DFT results

Task: estimate the r²SCAN result for Zr3ScV4Ge4 (space group I4mm).
Answer: density of states within about 0.4 eV of the Fermi level 0.606 states/eV per atom

Task: estimate the vdW-DF-cx result for MoTe3S8 (space group R-3m).
Answer: density of states within about 0.4 eV of the Fermi level 0.394 states/eV per atom and largest spin moment on one atom 0.000 μB

Q: What does WC give for Y2HfZn3 (space group C2/m)?
A: The density of states within about 0.4 eV of the Fermi level is 0.907 states/eV per atom.

Task: estimate the GGA-PBEsol result for WC-type niobium nitride (space group P-6m2).
Answer: density of states within about 0.4 eV of the Fermi level 0.157 states/eV per atom

Task: estimate the HSEsol result for PdZnAs (space group F-43m).
Answer: density of states within about 0.4 eV of the Fermi level 0.287 states/eV per atom

Task: estimate the AM05 result for HfRhCuSi2 (space group F222).
Answer: density of states within about 0.4 eV of the Fermi level 0.417 states/eV per atom

Q: What does GGA-PBEsol give for V2Mn3 (space group Fmmm)?
A: The density of states within about 0.4 eV of the Fermi level is 1.097 states/eV per atom.

Q: What does WC give for Hf2MnIr (space group I4/mmm)?
A: The density of states within about 0.4 eV of the Fermi level is 0.403 states/eV per atom.

Q: What does AM05 give for Ba3Mg2ZnCu6 (space group C2/m)?
A: The density of states within about 0.4 eV of the Fermi level is 0.528 states/eV per atom.

Q: What does HSE give for VCrPt4 (space group Pmmm)?
A: The density of states within about 0.4 eV of the Fermi level is 0.551 states/eV per atom, the spin polarisation near the Fermi level is 31.23 % and the largest spin moment on one atom is 3.452 μB.

Q: What does GGA-PBEsol give for Sc3ZrTi2Co6 (space group Cmmm)?
A: The density of states within about 0.4 eV of the Fermi level is 0.778 states/eV per atom, the spin polarisation near the Fermi level is 8.79 %, the shear modulus (Hill average) is 61.30 GPa, the Young's modulus (Hill average) is 160.7 GPa, the highest zone-centre vibration of the computed cell is 306.0 cm⁻¹ and the largest spin moment on one atom is 0.643 μB.

Task: estimate the LDA (VWN) result for Pd4Ag4AlGa (space group Cmmm).
Answer: density of states within about 0.4 eV of the Fermi level 0.274 states/eV per atom

Q: What does HISS give for Y4Hf3ZrBi4 (space group C2/m)?
A: The density of states within about 0.4 eV of the Fermi level is 0.730 states/eV per atom.

Task: estimate the r²SCAN result for LaRuSi3 (space group Fmm2).
Answer: density of states within about 0.4 eV of the Fermi level 0.367 states/eV per atom and highest zone-centre vibration of the computed cell 395.1 cm⁻¹

Q: What does rVV10 give for WMo2O8 (space group P-3m1)?
A: The density of states within about 0.4 eV of the Fermi level is 0.294 states/eV per atom, the shear modulus (Hill average) is 13.06 GPa, the Young's modulus (Hill average) is 35.59 GPa, the elastic constant C11 is 116.5 GPa, the elastic constant C12 is 80.77 GPa and the elastic constant C13 is 29.21 GPa.

Q: What does rSCAN give for SrPtGaSn2 (space group Fmm2)?
A: The density of states within about 0.4 eV of the Fermi level is 0.326 states/eV per atom.